amorphous phase of InGaZnO4 (3 K/ps quench), In atom (with a share of the trapped electrons; neighbours O at 2.17, 2.18, 2.32, 2.37 and 2.44 Å; nearest metal Zn at 2.65 Å; 1.87 Å from the defect) at an O vacancy (charge 0; the missing O was bonded to 2 In, 1 Ga and 1 Zn; nearest metals Zn at 1.5 Å, In at 1.9 Å, Ga at 2.1 Å, In at 3.0 Å and Ga at 3.6 Å); LAK ΔSCF on r²SCAN geometries (remark: not checked against measurements; a learned potential made the glass; includes a lasting rearrangement of the glass); In 3d BE shift vs. mean In BE of the defect-free film: -0.81 eV